First-principles data

## LiCu2VS4 (space group P-42m)
PET-OMat-S (machine-learned potential) results
E_f: -0.79 eV/atom